gas-phase reaction V(OiPr)4 → V(OiPr)3 + OiPr | a collision-limit estimate on PBE0-D3(BJ) (remark: not checked against measurements) | common logarithm of an upper bound on the high-pressure-limit rate constant in s⁻¹ at 200 °C -16.1 | common logarithm of an upper bound on the high-pressure-limit rate constant in s⁻¹ at 300 °C -9.5 | common logarithm of an upper bound on the high-pressure-limit rate constant in s⁻¹ at 400 °C -4.9
surface reaction MoOCl4(ads) + SiCl3(ads) → MoOCl3(ads) + SiCl4(ads) on Si-terminated Mo3Si(110) | rev-vdW-DF2 (remark: this method missed its lab check; the top lies below the separated reactants or products) | activation energy relative to the separately adsorbed reactants 0.73 eV
gas-phase ion-pair formation e⁻ + BeMe2 → BeMe⁺ + CH3⁻ + e⁻ | B2GP-PLYP-D3(BJ)//ωB97X-D3(BJ) (remark: not checked against measurements) | 0 K thermochemical limit for the reaction 11.78 eV
SnO2 (P42/mnm) with S on 3.12% of the O sites (1.7×10²¹ cm⁻³), periodic array of neutral dopants, at the undoped r2SCAN lattice, site symmetry m, no spin-orbit coupling | r²SCAN (remark: not checked against measurements; another form is close in energy, and other methods may prefer it) | impurity scattering potential for electrons (rms matrix element times cell volume) at q = 0.82 Å⁻¹ and 1.90 eV from the conduction band edge 6 eV Å³
wurtzite CoO(0001) with 5.7 bridging OH per nm² (a model of cobalt's native oxide), reaction Ru(EtCp)2 → C14H17Ru* + H* (by C-H scission, and then H2O leaves to the gas; Ru(EtCp)2 = bis(ethylcyclopentadienyl)ruthenium) at a full inhibitor layer of acetic acid (bound by AcOH + OH* → C2H3O2* + H2O; 5.7 per nm²), less one molecule per cell,, 1.40 nm² cell, gas at 10 Pa | transition-state theory on HSE06-D3(BJ)//r2SCAN+rVV10 (remark: not checked against measurements; with estimated vibrations) | Arrhenius activation energy at 250 °C, relative to the adsorbed state 1.68 eV | log10(k/s⁻¹) from the adsorbed state at 250 °C -3.5 | log kb (base 10, backward reaction, s⁻¹) at 250 °C 11.7 | activation energy from the local Arrhenius slope for gaseous product desorption at 250 °C 1.14 eV | log10 k in s⁻¹ for the product desorption step at 250 °C 6.1 | log10 of the reactive sticking probability at 250 °C -20.7
Y3Pd2Si3 [Cmcm, orthorhombic], r2SCAN structure, axes a < b < c | HSE | ballistic-limit conductance per cross-sectional area, current crossing the (111) plane 0.255 ×10¹⁵ S/m²
alpha-alumina [R-3c, rhombohedral], Zr_i defect, in the lowest form on its migration path | GGA-PBEsol (remark: a rival form or path lies close; not checked against measurements) | min eig(Pij), elastic dipole tensor, q = +2, EF − E_VBM = 0 (positive for expansion) 34.3 eV | elastic dipole tensor, middle principal component, q = +2, EF at VBM, positive if the defect expands the lattice 34.3 eV | largest principal value of the elastic dipole tensor in charge state +2 with the Fermi level at the VBM (positive for lattice expansion) 56.8 eV
dimerized Ge(100)-(2×1) surface saturated with one H atom per dimer atom, reaction Ge-H* + SiH3Me → Ge-SiH2Me* + H2 (SiH3Me = methylsilane), 1.28 nm² cell, gas at 10 Pa | transition-state theory on optB88-vdW//r2SCAN+rVV10 (remark: r2SCAN+rVV10 missed its lab check on sticking probabilities; other bonds change too) | log10(r_net / s⁻¹) per site at 150 °C, competing reactions neglected -13.6 | log10(r_net / s⁻¹) per site at 250 °C, competing reactions neglected -10.8 | log10(r_net / s⁻¹) per site at 350 °C, competing reactions neglected -8.9 | log10(r_net / s⁻¹) per site at 450 °C, competing reactions neglected -7.5